Simulation summary

With r2SCAN+SOC + Boltzmann transport with a constant mean free path, we obtain for C14 Cu2Cd (crystal structure from r2SCAN) (remark: the same calculation in r2SCAN missed its lab check) an ordinary Hall coefficient for B ∥ a and ω_cτ ≪ 1 at 295 K (R_H < 0 for electrons) of -0.572 ×10⁻¹⁰ m³/C, a 295 K low-field ordinary Hall coefficient (B along c, electrons negative, holes positive) of -0.771 ×10⁻¹⁰ m³/C and a direction-averaged ordinary low-field Hall coefficient R_H at 295 K (negative for electrons) of -0.638 ×10⁻¹⁰ m³/C.
Calculations on a Ga atom (with a share of the trapped electrons; neighbours O at 1.86, 1.88 and 1.88 Å; nearest metal In at 2.70 Å; 3.15 Å from the defect) at interstitial H (charge -1; as a hydroxyl; nearest metals In at 2.4 Å, In at 2.5 Å, Zn at 2.6 Å, Zn at 2.8 Å and Ga at 3.1 Å) in low-density amorphous structure of InGaZnO4 at 5.24 grams per cubic centimetre with LAK ΔSCF on r2SCAN geometries (remark: not checked against measurements; a learned potential made the glass; metals trap two of the electrons, and in HSE06 such forms are almost never as stable as charge +1; includes a lasting rearrangement of the glass; without the cell's charged background, about 0.2 eV higher per unit of positive charge) yield a core-electron binding energy shift ΔCEBE of Ga 2p from the Ga mean in the defect-free film of -0.77 eV.
With DFT-r2SCAN, we obtain for an interstitial P atom in diamond cubic silicon (remark: may be far off, from a poor partition) a Bader charge of the P atom in charge state +1 of -1.04 e, a Bader charge of the P atom in charge state 0 of -1.24 e and a Bader charge of the P atom in charge state -1 of -1.46 e.
With scalar-relativistic LDA, we obtain for the S–Bi pair (neutral atoms, isolated) (CM-frame energies, classical scattering off the repulsive wall of the lowest electronic state found) (remark: not checked against measurements) a σ_m at 100 eV of 4.59 Å², a σ_m at 300 eV of 2.81 Å², a σ_m at 1000 eV of 1.50 Å² and a σ_m at 3000 eV of 0.759 Å².
Calculations on Cu impurity at the hcp Ru (10-13)[1-210] symmetric tilt GB (Ru-site substitution, solute areal density 1.5 nm⁻²) with r2SCAN + Landauer transport (remark: this method missed its lab check on pure metals' clean boundaries; may not be converged) yield an excess specific resistance relative to the clean boundary of 0.058 fΩ m², a specific resistance (resistance × area) of 0.377 fΩ m², an electron reflection coefficient R (mean) of 39.9 % and a Landauer conductance divided by cross-sectional area of 1.060 ×10¹⁵ S/m².
Calculations on an O atom (bonded to H and C, and to Zr of the surface; donating an H bond to O) of intact adsorbed EtOH on bare (-111) surface of monoclinic ZrO2 (surface coverage 0.75 nm⁻²) with PBEsol ΔSCF on r2SCAN+rVV10 geometries (remark: not checked against measurements) yield a core-level O 1s binding-energy shift (relative to O bonded to H and C in gaseous EtOH) of -1.08 eV.
With rev-vdW-DF2, we obtain for HI adsorbed on Ir(111), with a quarter layer of O in fcc hollows (2×2) (coverage 0.98 per nm², reacted: split into I (on Ir) and H (on O), 1 I-H bond opened) (remark: not checked against measurements; other products may be lower) an adsorption energy of the reacted state relative to the gas-phase molecule (negative if exothermic) of -1.99 eV.
Calculations on a substitutional Na impurity at the Hf site in m-hafnium oxide (charge -2, spin 1/2, about C1 symmetry, nucleus: O with 1 O at 2.15 Å and 4 Hf at 2.19 to 2.31 Å, 2.15 Å from the atom with the most spin) with PBEsol on HSE06 geometries (remark: this charge is never the stable one) yield an isotropic ¹⁷O hyperfine constant A_iso of -49.6 MHz, an anisotropic part b of the ¹⁷O hyperfine interaction (A∥ = a_iso + 2b) of -45.5 MHz, an e²qQ/h for ¹⁷O of -4.31 MHz and a Voronoi spin population of the atom of 0.289 electrons.